DFT results

NpSn2Cl8 (space group C2/m) | HSE06 | computed band gap E<sub>g</sub> 2.6 eV
Ca<sub>4</sub>Pd<sub>5</sub>As<sub>5</sub> (space group Cmcm) | HSE06 | computed band gap E<sub>g</sub> 0.0 eV
EuSnI<sub>4</sub> (space group P2/m) | HSE06 | computed band gap E<sub>g</sub> 2.6 eV
Sr<sub>7</sub>CaMn<sub>2</sub>Fe<sub>6</sub>O<sub>24</sub> (space group Amm2) | HSE06 | computed band gap E<sub>g</sub> 0.0 eV